First-principles data

| compound | space group | case | method | remark | result |
|---|---|---|---|---|---|
| ZrTa3Al2C2 | No. 156 | neutral V(Zr) center, 32-atom cell | r²SCAN+SOC | - | DOS near EF (about ±0.4 eV) 0.305 states/eV per atom |
| WMoGe2Si2 | P4/mmm | neutral Mo vacancy, 24-atom cell, from the pure elements | mBEEF | doubtful: it includes the strain energy of another functional's geometry | ΔEf 3.06 eV |
| Ir2CuO6 | No. 136 | S(O) center (site 1 of 2), 1 in 24 | r2SCAN | - | ΔE_sub 1.90 eV |
| stannite Cu2HgSiTe4 | I-42m | - | GAM | - | calculated HOMO-LUMO gap 0.028 eV |
| Sc5Co4Pd | P4/mmm | (110) surface, 4.3 Å film | MACE-MPA-0 (machine-learned potential) | - | E_surf 1.29 J/m² |
| As4Se3 | No. 166 | - | rVV10 | - | calculated HOMO-LUMO gap 0.000 eV |
| Sc5CSe4 | No. 87 | Cl(Se) center, 1 in 12 | r2SCAN | - | lattice constant a 8.464 Å; lattice constant c 5.294 Å; ⟨dNN⟩ (dopant site, 6-fold coordination) 2.820 Å; ΔV_atom/V_atom -0.336 % |
| ZrTi2Sn2Se10 | - | neutral V(Se) center (next to 1 Sn and 2 Ti) in a sheet, 30-atom cell | r2SCAN | - | IP 5.35 eV |
| LiLuS2 | R-3m | neutral O interstitial, 28-atom cell, from the pure elements | MACE-MPA-0 (machine-learned potential) | - | ΔEf -1.09 eV |
| CuPS (010) | No. 62 | 7.1 Å film | LDA | doubtful: it includes the strain energy of another functional's geometry | E_surf 0.71 J/m² |
| Mg5Pd4In4 (110) | No. 87 | 8.6 Å film | SevenNet-0 (machine-learned potential) | - | E_surf 0.46 J/m² |
| CrPd2Au | P4/mmm | Ni substituting for Cr, 1 in 8 | r2SCAN | - | M_tot per cell 27.15 μB; maximum spin magnetic moment on a single atom 3.675 μB |